Simulation summary

Q: What does HSE give for a Hf atom (bonded to 6 O at 1.95 to 2.80 Å; 4.8 Å into the amorphous HfO2 from the SiO2/HfO2 interface nearest the channel's lower face) in a stack of Si(001)/SiO2/HfO2 structure with aluminum incorporated in the gate dielectric (remark: one small model of the interface)?
A: The intrinsic-atomic-orbital (IAO) charge of Hf (ground state) is 1.60 e.

Task: estimate the HSE result for a Hf atom (bonded to 7 O at 2.02 to 2.28 Å; 6.4 Å into the orthorhombic Hf0.5Zr0.5O2 from the interface) in a stack of Hf0.5Zr0.5O2 (orthorhombic, (100) orientation) on Al2O3 (amorphous) (remark: one small model of the interface; the alloy is an ordered stand-in).
Answer: intrinsic-atomic-orbital (IAO) charge of Hf (ground state) 1.55 e

Q: What does HSE give for a Hf atom (bonded to 7 O at 2.09 to 2.21 Å and 1 H at 2.46 Å; bonded to the added H; 4.0 Å into the orthorhombic Hf0.5Zr0.5O2 from the interface) at interstitial H (charge -1; 3.4 Å into the orthorhombic Hf0.5Zr0.5O2 from the interface) in a stack of Hf0.5Zr0.5O2 (orthorhombic, (100) orientation) on SiO2 (amorphous) (remark: one small model of the interface; the alloy is an ordered stand-in)?
A: The intrinsic-atomic-orbital (IAO) charge of Hf (ground state) is 1.51 e.

Q: What does HSE give for a Hf atom (bonded to 6 O at 2.02 to 2.19 Å; 6.1 Å into the amorphous HfO2 from the interface) in a stack of HfO2 on Ga-terminated GaAs(001) (remark: one small model of the interface)?
A: The intrinsic-atomic-orbital (IAO) charge of Hf (ground state) is 1.52 e.

Task: estimate the HSE result for a Hf atom (bonded to 6 O at 2.06 to 2.32 Å and 1 Hf at 3.44 Å; 2.3 Å from the defect's centre; 1.5 Å into the monoclinic HfO2 from the interface) at an O vacancy (charge -2; 0.2 Å into the monoclinic HfO2 from the interface) in a stack of monoclinic HfO2(001) film on an amorphous SiO2 substrate (remark: one small model of the interface).
Answer: intrinsic-atomic-orbital (IAO) charge of Hf (ground state) 1.24 e

Task: estimate the HSE06 on HSE06+D3(BJ) geometries result for a Hf atom (bonded to 6 O at 1.99 to 2.27 Å; 2.6 Å from the defect's centre; 5.1 Å into the amorphous HfO2 from the interface) at interstitial H (charge +1; 5.9 Å into the amorphous HfO2 from the interface) in a stack of a-HfO2-coated MoS2 monolayer (remark: one small model of the interface).
Answer: intrinsic-atomic-orbital (IAO) charge of Hf (ground state) 1.55 e

Q: What does HSE give for a Hf atom (bonded to 6 O at 2.00 to 2.44 Å and 1 Hf at 3.60 Å; 1.9 Å from the defect's centre; 3.7 Å into the amorphous HfO2 from the interface) at an O vacancy (charge 0; 4.1 Å into the amorphous HfO2 from the interface) in a stack of non-crystalline HfO2 layer over a non-crystalline Al2O3 underlayer (remark: one small model of the interface)?
A: The intrinsic-atomic-orbital (IAO) charge of Hf (ground state) is 1.29 e.